Computed values

GaN (P63/mmc) by GFN1-xTB (tight binding) → energy relative to wurtzite 430.3 meV/atom
InN (F-43m) by LDA (remark: doubtful: it includes the strain energy of another functional's geometry) → energy relative to wurtzite 10.52 meV/atom